First-principles data

AgO (space group I41/a), (231) surface by r2SCAN (remark: may be polar) => surface energy 0.92 J/m²
Ti3Ge (space group P4_2/n, tetragonal) by r2SCAN => bulk modulus 127 GPa
PbGd4Se3 (space group I4/mmm, tetragonal) by r²SCAN+rVV10 => formation energy -1.73 eV per atom
SnTa2O6 (space group P-1, triclinic) by HSE06 => calculated band gap 3.77 eV